DFT results

Task: estimate the vdW-DF3-opt1 result for Cu3AgO4 (space group P2) (remark: doubtful: it includes the strain energy of another functional's geometry).
Answer: energy relative to the Fmmm order 20.21 meV/atom